r2SCAN meta-GGA run on TaVAl (space group Imma) finished: density of states within about 0.4 eV of the Fermi level = 0.760 states/eV per atom
HSE06 hybrid DFT run on Ag4Al5 (space group P-1), (100)-oriented surface, 8.1 Å thick finished: calculated band gap = 0.00 eV
mBEEF run on Pd4Ge (space group Cmmm), (100)-oriented surface, 4.0 Å thick (remark: doubtful: it includes the strain energy of another functional's geometry) finished: surface energy = 1.20 J/m2
r2SCAN meta-GGA run on Pt2NiGe4 (space group R-3m) finished: lattice constant a = 3.920 Å, lattice constant c = 26.18 Å
HSE06 hybrid DFT run on potassium tetrafluoropalladate(II) (space group C2/m) finished: calculated band gap = 4.29 eV
r2SCAN meta-GGA run on TiNbSi (space group P-62m), (10-10) surface, 17.6 Å film finished: work function = 4.15 eV
HSE06 hybrid DFT run on BeHg3Te4 (space group Amm2), I_Te (next to 1 Be and 3 Hg), sublattice concentration 1/16 finished: substitution energy = 0.68 eV
r²SCAN+SOC run on In2Al3N5 (space group C2), Vac_N^× (next to 2 Al and 2 In), 30 atoms per supercell, pure elements as reference (remark: doubtful: it includes the strain energy of another functional's geometry) finished: formation energy = 3.78 eV
HISS run on HfTiCu2Ge4 (space group P4mm) finished: density of states within about 0.4 eV of the Fermi level = 0.321 states/eV per atom
GGA-PBEsol run on KMnCl3 (space group P21/m), neutral K vacancy, 30-atom cell (remark: not the ground state) finished: net spin moment of the cell = 29 μB, largest spin moment on one atom = 4.180 μB
GGA-PBEsol run on monteponite (cadmium monoxide), Lu_Cd, 6.25% Lu-doped finished: density of states within about 0.4 eV of the Fermi level = 0.039 states/eV per atom
HSE12s run on CdHgTe2 (space group Pnma), (001)-oriented surface, 18.0 Å thick finished: calculated smallest direct gap = 1.522 eV
r2SCAN meta-GGA run on Ba2IrPdIn4 (space group Amm2), (010) surface, 9.0 Å film finished: mean distance to the nearest neighbour = 2.799 Å, distance between the film's outermost nuclei = 7.169 Å, shortest distance between two atoms = 2.686 Å
GGA-PBEsol run on Fe2Pd8Al (space group C2/m) finished: bulk modulus = 191 GPa
TM run on V2WB6 (space group P6/mmm) (remark: doubtful) finished: density of states within about 0.2 eV of the Fermi level = 0.411 states/eV per atom
HSE06 hybrid DFT run on Rb2NaMnF6, film, in (100) orientation,, roughly 12 angstroms thick finished: electron affinity = 3.59 eV
r2SCAN meta-GGA run on Fe3Co2Pd (space group P4/mmm), (110)-oriented surface, 5.8 Å thick finished: net magnetic moment = 2.19 μB/atom
GGA-PBEsol run on CdCo2F6 (space group P-31m), (10-10) surface, 4.5 Å film finished: ionization energy = 4.97 eV
PBEsol+SOC run on Mg3HfMn2N6 (space group C2/m) (remark: not the ground state) finished: net magnetic moment = 0.50 μB/atom
HSE06 hybrid DFT run on InAl4P2As3 (space group Imm2), Cd_Al (site 1 of 4), sublattice concentration 1/12 finished: calculated widest gap near the Fermi level = 1.744 eV, calculated gap between filled and empty levels = 0.000 eV
vdW-DF-cx run on Ca2PdIn (space group P4/mmm) finished: density of states within about 0.4 eV of the Fermi level = 0.537 states/eV per atom
HSE06 hybrid DFT run on AlBN2 (space group R3m), (11-20)-oriented surface, 5.7 Å thick finished: surface energy = 0.80 J/m2
r2SCAN meta-GGA run on Ga2PAs (space group Pca21) finished: volume = 19.9 Å³/atom
PET-OMat-S (machine-learned potential) run on Th3Pt4 (space group R-3) finished: bulk modulus = 127 GPa
r²SCAN+D3(BJ)-ATM run on scheelite lutetium vanadate, Bi_Lu, sublattice concentration 1/8 finished: substitution energy = 6.88 eV
DD-RSH-CAM run on Mg3MoO6 (space group R-3), neutral Mg interstitial, 40-atom cell finished: calculated gap between filled and empty levels = 3.092 eV, net spin moment of the cell = 2 μB, largest spin moment on one atom = 0.852 μB
TM run on cesium tribromocuprate(II) (space group I4/mmm), (100)-oriented surface, 14.6 Å thick finished: electron affinity = 5.64 eV
WC run on Ta2NbO6 (space group P42/mnm), neutral Ta vacancy, 36-atom cell finished: density of states within about 0.4 eV of the Fermi level = 0.278 states/eV per atom
SOGGA run on Ba3Au3In6SiGe2 (space group Fmm2) finished: calculated band gap = 0.00 eV
MACE-MPA-0 (machine-learned potential) run on Sr4Au5Ge3 (space group Cm), neutral He interstitial, 36-atom cell, from the pure elements finished: formation energy = 0.36 eV
r²SCAN+rVV10 run on RuRhZnSn (space group F-43m), (110) surface, 4.4 Å film finished: work function = 4.76 eV
HSE06 hybrid DFT run on Ir4Zn5 (space group I4/mmm) (remark: doubtful: it includes the strain energy of another functional's geometry) finished: formation energy = -0.18 eV/atom